Calculated properties

Measurements on CaSe (Fm-3m) find a formation enthalpy of -368.2 kJ/mol (single crystal, 298 K). PBEsol gives rock-salt calcium selenide an enthalpy of formation of -2.1 eV per atom.